Computed values

Formula; Space group; Method; ΔE_f [eV per atom]
InGaAlP3; P3m1; MACE-MPA-0 (machine-learned potential); -0.40